Simulation summary

La2GaCoO6 (lanthanum gallium cobalt oxide) (space group R-3, rhombohedral), fixed La2InGaO6 cell by PBEsol (remark: doubtful: two programs disagree under PBEsol) => electronic density of states near the Fermi level (within about 0.2 eV) 0.784 states/eV per atom
MAX-phase Zr2GaC by HSEsol => atomic volume 16.6 Å3/atom